Simulation summary

Q: What does DFT-PBEsol give for a neutral oxygen interstitial defect in AlZnCa [#12] (36-atom simulation cell)?
A: The D(E) averaged from about 0.4 eV below to about 0.4 eV above E_F is 0.468 states/eV per atom.

Task: estimate the DFT-PBEsol result for the (0 1 0) surface of VLaOSe2 [#12] (7.8 Å thick).
Answer: D(E) averaged from about 0.2 eV below to about 0.2 eV above E_F 0.440 states/eV per atom, spin polarization ratio near the Fermi energy 97.95 % and largest atomic spin magnetic moment 1.880 μ_B